First-principles data

| Crystal | Space group | System | Method | Result |
|---|---|---|---|---|
| orthorhombic Hg4Rh3Ru3Cr2 | Pmmm, orthorhombic | on the lattice of Cr2Ru3Rh3Zn4 | DFT-PBEsol | DOS within ~0.4 eV of E_F 0.964 states/eV per atom; spin polarization around the Fermi energy 30.57 %; highest spin moment of any atom 1.276 μ_B |
| hexagonal Ir2Si | P-62m, hexagonal | - | DFT (r2SCAN) | atomic volume 14.0 A^3/atom |